First-principles data

compound & symmetry & theory & result \\
\hline
C$_{13}$H$_9$IN$_2$O$_6$ & No. 2 & r2SCAN+rVV10 & nearest neighbours (H–O) 1.00 Å; nearest neighbours (C–H) 1.08 Å; nearest neighbours (H–N) 1.08 Å; nearest neighbours (C–O) 1.22 Å; nearest neighbours (O–N) 1.22 Å; nearest neighbours (C–C) 1.38 Å \\
BaUNbO$_6$ & No. 163 & r2SCAN+U & energy of formation -3.34 eV/atom \\
Y$_3$NiZn & No. 69 & r²SCAN & interband ε2 (0.5 eV) 77; interband ε2 (0.75 eV) 48; interband ε2 (1 eV) 37; interband ε2 (1.25 eV) 27; interband ε2 (1.5 eV) 25; interband ε2 (2 eV) 15 \\
BaSm2PdO5 & P4/mbm & r²SCAN & electrons per atom (filled shells, O 2p) 5.0; band centre from the valence band top (filled shells, O 2p) -2.44 eV \\
Sr$_3$CaAg & No. 8 & r²SCAN & resistivity times mean free path along worst axis 53.2 ×10⁻¹⁶ Ω m²; spin polarisation of current -9 % \\
MnGeON & P4/nmm & r2SCAN+rVV10 & shear modulus 30.1 GPa; Young's modulus 76.5 GPa; Poisson ratio 0.27; density 4.80 g/cm³; hydrostatic bulk modulus 32.7 GPa; universal anisotropy index 11 \\
LaNb$_6$Sn$_6$ & No. 191 & r²SCAN & wavelength (dip in reflectance) 480 nm; reflectance (dip in reflectance) 45 % \\
La$_3$InSn$_6$ & No. 65 & r²SCAN & states at the Fermi level per eV per atom of its element (La 5d) 0.42; states at the Fermi level per eV per atom of its element (La 4f) 0.12; states at the Fermi level per eV per atom of its element (In 5s) 0.18; states at the Fermi level per eV per atom of its element (In 5p) 0.19; states at the Fermi level per eV per atom of its element (Sn 5s) 0.046; states at the Fermi level per eV per atom of its element (Sn 5p) 0.42 \\
CeLuSe$_2$ & No. 166 & r²SCAN & nearest neighbours (Lu–Se) 2.81 Å; nearest neighbours (Ce–Se) 3.02 Å \\
V$_3$Cr$_3$B$_8$ & No. 25 & r²SCAN & resistivity times mean free path along worst axis 25.1 ×10⁻¹⁶ Ω m² \\
C$_{10}$H$_8$N$_4$O$_2$ & No. 2 & HSE & computed band gap 2.92 eV \\
CsK3In2Cl6 & C2/m & r2SCAN+rVV10 & mean Bader charge (Cs) 0.84 e; mean Bader charge (K) 0.85 e; mean Bader charge (In) 0.77 e; mean Bader charge (Cl) -0.82 e \\
Fe$_5$Nb(PO$_4$)$_6$ & No. 1 & r2SCAN+U shifted to the HSE06 gap & refractive index at 589 nm (at 57° from a) 1.89; refractive index at 589 nm (at 58° from b) 1.90; refractive index at 589 nm (at 33° from a) 2.01 \\
ZrVGe & No. 129 & r²SCAN & unscreened plasma energy of free electrons 3.21 eV; least unscreened plasma energy over polarisations 1.94 eV; lowest plasmon 17.97 eV; sunlight absorbed by an opaque piece 45 %; daylight through a 10 nm film 21 %; width of hyperbolic range 0.00 eV \\
Cr$_2$XeF$_{10}$ & No. 2 & r2SCAN+U+rVV10 & gap slope with pressure -5.2 meV/GPa; computed gap slope with log volume 0.11 eV; computed least direct gap slope with log volume 0.34 eV; log moment slope with log volume 0.02; hydrostatic bulk modulus 21.1 GPa \\
Ti$_6$AlSn & No. 187 & r²SCAN & bulk modulus 124 GPa \\
Ti$_3$Zn$_2$Ga & No. 65 & r²SCAN & net moment 0.00 μB/atom \\
ScHf$_2$Rh$_3$ & No. 123 & r²SCAN & mean Bader charge (Sc) 1.58 e; mean Bader charge (Hf) 1.63 e; mean Bader charge (Rh) -1.61 e \\
NbPt$_5$Zn$_4$ & No. 123 & r²SCAN & elastic constant (C11) 349 GPa; elastic constant (C12) 107 GPa; elastic constant (C13) 171 GPa; elastic constant (C33) 253 GPa; elastic constant (C44) 96.1 GPa; elastic constant (C66) 62.8 GPa \\
SrMg3TiN4 & Cm & r²SCAN & bulk over shear modulus 1.68; longitudinal sound speed 7.49 km/s; transverse sound speed 4.32 km/s; mean sound speed 4.79 km/s; Debye temperature 601 K; minimum lattice thermal conductivity 1.6 W/(m K) \\
TaNb$_2$Ga & No. 123 & r²SCAN & nearest neighbours (Nb–Ga) 2.79 Å; nearest neighbours (Ta–Nb) 2.86 Å \\
Mn4Se8Y & No. 166 & r²SCAN & mean Bader basin volume (Y) 15.3 Å³; mean Bader basin volume (Mn) 11.0 Å³; mean Bader basin volume (Se) 32.1 Å³ \\
C$_8$H$_{24}$Br$_2$N$_4$ & No. 14 & r2SCAN+rVV10 & electrons per atom (filled shells, C 2p) 3.0; band centre from the valence band top (filled shells, C 2p) -4.96 eV; electrons per atom (filled shells, H 1s) 0.7; band centre from the valence band top (filled shells, H 1s) -5.60 eV; electrons per atom (filled shells, N 2p) 3.9; band centre from the valence band top (filled shells, N 2p) -5.92 eV \\
Ni$_4$Sb$_3$Se$_5$ & No. 146 & r²SCAN & absorption of a small sphere in water (400 to 700 nm) 12 μm²/μm³; absorption of a small sphere in water (700 to 1350 nm) 5.8 μm²/μm³ \\